Computed values

## diamond cubic Si, point defect Os_i, charge 0, spin 1, about Td symmetry, nucleus: Si with 4 Si at 2.35 to 2.36 Å, 4.51 Å from the atom with the most spin, mean of 12 alike
DD-PBE0 on HSE06 geometries results
spin density integrated over the atom's Voronoi cell: 0.016 electrons

## monoclinic HfO2, point defect Ta_Hf, charge -1, spin 1, about C1 symmetry, nucleus: Ta with 7 O at 2.10 to 2.26 Å, part of the defect and with the most spin
DD-PBE0 on HSE06 geometries results
spin density integrated over the atom's Voronoi cell: 1.259 electrons